Computed values

Task: estimate the Boltzmann equation in r2SCAN result for Ba2Hf7O16 (R-3, no. 148).
Answer: share of the lattice thermal conductivity that is tunnelling between modes at 300 K by the Boltzmann equation in r2SCAN 13.99 %, ratio of the best direction's lattice thermal conductivity to the worst's at 300 K by the Boltzmann equation in r2SCAN 1.56, lattice thermal conductivity in its worst direction at 300 K by the Boltzmann equation in r2SCAN 3.93 W/(m K), mean width of the phonons, as a share of their frequency, at 300 K by the Boltzmann equation in r2SCAN 2.67 % and mean lattice thermal conductivity in r2SCAN at 300 K 4.67 W/(m K)

Q: What does DFT-r2SCAN give for WFe2B2 (P4/mbm, no. 127)?
A: The energy above competing phases is 18 meV/atom and the states at Fermi level is 0.38 per eV per atom.